Task: estimate the r2SCAN result for GaCo₃Fe₂ (space group P-3m1, no. 164).
Answer: net magnetic moment μ 1.67 Bohr magnetons per atom

Task: estimate the WC result for Ag₃TiZr₂ (space group P4/mmm, no. 123) (remark: doubtful).
Answer: net magnetic moment μ 0.15 Bohr magnetons per atom

Task: estimate the r2SCAN result for Pb2VO4 (space group I4/mmm).
Answer: net magnetic moment μ 0.14 Bohr magnetons per atom

Q: What does vdW-DF-cx give for GaFeMn₆C₂ (space group Fm-3m, no. 225)?
A: The net magnetic moment μ is 1.43 Bohr magnetons per atom.

Q: What does PBEsol give for Fe₆Mn (space group C2/m, no. 12) (uniaxial strain ∥ [010]: +2%) (remark: not the ground state; doubtful)?
A: The net magnetic moment μ is 0.46 Bohr magnetons per atom.

Task: estimate the r2SCAN result for Cr₃Ba₆O₁₄ (space group P3, no. 143).
Answer: net magnetic moment μ 0.09 Bohr magnetons per atom

Q: What does HSE06 give for Pb₅CoGd (space group P4/mmm, no. 123) (lattice fixed to that of GdCoIn₅)?
A: The net magnetic moment μ is 1.17 Bohr magnetons per atom.

Task: estimate the AM05 result for Co₂B (space group I4/mcm, no. 140) (pressurized to 7.5 GPa).
Answer: net magnetic moment μ 0.60 Bohr magnetons per atom
Experimentally, Co2B (Al2Cu type, I4/mcm) at ambient pressure has a saturation moment per atom of 0.507 μB (bulk magnetic measurements).